Simulation summary

Calculations on a gadolinium substitutional on titanium in titanium disulfide (R-3m) (in the growth that favours it most) with r2SCAN+rVV10 with HSE06 band edges (remark: further charges may be stable) yield a formation energy with Fermi level at valence band top (charge +1) of 2.59 eV and a formation energy with Fermi level at valence band top (charge -1) of 1.94 eV.
Calculations on Zr2GeAsTe2 (P-4m2) with r2SCAN+rVV10 yield an energy of formation of -0.98 eV per atom.
With hybrid DFT (HSE06), we obtain for Bi7La2O14 (P1) a theoretical layer band gap of 1.25 eV.
Calculations on MgGeN2 (I-42d) with r2SCAN with HSE06 band edges yield a p type limit above valence band of 1.17 eV and a n type limit below conduction band of 0.50 eV.